DFT results

PtAg$_{2}$Cu$_{3}$ (P2/m)
functional: r2SCAN+rVV10
formation energy per atom: 0.01 eV atom⁻¹

MgGeSe$_{3}$ (R$\bar{3}$)
functional: r2SCAN
formation energy per atom: -0.59 eV atom⁻¹

In$_{2}$PTe (P4/mmm)
functional: TM
atomic volume: 24.6 Å^3/atom

Ga$_{4}$BP$_{4}$Sb (R3m), P = 3 GPa
functional: r2SCAN
remark: without LO-TO splitting
highest-frequency Γ mode without LO–TO splitting: 576 1/cm

KNa$_{2}$P (Pmmn), +0.75% (001) biaxial strain
functional: HSE06
a-axis length: 4.960 Å
length of lattice vector b: 6.493 Å
cell parameter along the c axis: 7.014 Å
ρ: 1.706 g/cm³
mean NN distance: 3.056 Å
shortest center-to-vertex distance in the P coordination polyhedron: 2.920 Å

Al$_{2}$S$_{2}$IBr (Cm), shear strain of +1.2% between the [010] and [100] directions
functional: rVV10
computed E$_{g}$: 1.71 eV

BaBiO$_{2}$Cl (I4mm)
functional: r2SCAN
static relative permittivity: 17.0

AgSnSb (F$\bar{4}$3m)
functional: PBEsol
remark: without LO-TO splitting
highest-frequency Γ mode without LO–TO splitting: 112 1/cm